Calculated properties

Compound  Symmetry  Case  Functional  Remark  Surface energy [J/m2]
HfVIr(013) slab  Imma  -  r²SCAN  -  2.73
Zr3As(310) slab  P42/n  -  r2SCAN+rVV10  -  2.01
Sr2InGe3(01-12) slab  P3m1  -  r²SCAN  perhaps lowered by a distortion  0.51
Au2Ga  Cmc21  (130) surface  r²SCAN  -  0.68
Cr3Si-type Nb3Pt(211) slab  -  -  r²SCAN  -  2.54
LuZnGaO4  C2/m  (100) surface  r²SCAN  -  0.69
Y3CdO(110) slab  Pm-3m  -  r2SCAN+rVV10  -  1.55
PdCuZn3(013) slab  Pnma  -  r²SCAN  -  1.28
Cu16Hg7RuSi8Te24S8(110) slab  Cm  -  r2SCAN+rVV10  -  0.47
KBa3Ga5Se10Cl2(101) slab  P1  -  r2SCAN+rVV10  -  0.44
Hf4GaN2  Cmcm  (001) surface  GGA-PBEsol  -  2.20
LaIrCu(101) slab  Imma  -  r²SCAN  perhaps lowered by a distortion  1.17
VFe(110) slab  Fd-3m  treated as non-magnetic  r²SCAN  -  2.89
vanadium diselenide (VSe2)  P63/mmc  (0001) slab  r2SCAN+rVV10  -  0.21
Ba3Pt4Sb4(017) slab  Immm  -  r2SCAN+rVV10  -  0.80
Cs2KAuGe4(010) slab  Pmmn  -  r²SCAN  -  0.22
Y2AgS(10-17) slab  R-3m  -  r²SCAN  -  0.97
Gd4Mo4O11  Pbam  (110) surface  r²SCAN  may be polar  1.57
L12 ScPt3(110) slab  -  -  r²SCAN  -  2.15
Zr9O2N4(10-13) slab  P-3c1  -  r²SCAN  -  2.09
NbW(113) slab  Cmmm  -  r2SCAN+rVV10  -  3.53
Bi(N3)3  P-1  (010) surface  r2SCAN+rVV10  -  0.22
CaPtAl(101) slab  Pnma  -  r²SCAN  -  0.84
HfZnAl(511) slab  Cmmm  -  r²SCAN  -  1.87
ZrNbGe  Pnma  (101) surface  r²SCAN  -  2.09
Pd4Cu3Si(116) slab  I4/mmm  -  r²SCAN  -  1.63
CaNbO4  P-1  (001) surface  r²SCAN  -  0.95
Hf2Te3(10-11) slab  R-3  -  r2SCAN+rVV10  -  0.77
AcB6(110) slab  Pm-3m  -  r²SCAN  -  1.92
Sc2Fe3Ru(10-10) slab  P63/mmc  -  r2SCAN+rVV10  -  2.13
Ag2BeSiO4(112) slab  I-4  -  r²SCAN  -  0.89
Fe2Ni9Cu(113) slab  P4/mmm  -  r²SCAN  -  2.19